Calculated properties

At the DFT-LDA level, a sheet of BiSbS3 (space group R3m) (3 ML) shows a cleavage energy of 0.22 J/m2.

At the r²SCAN+D3(BJ) level, a neutral native Ag interstitial (Ag_i) in Ag4Bi4Se7S (space group R3m) (32-atom supercell, elemental reference states) (remark: doubtful) shows a formation energy of 1.28 eV.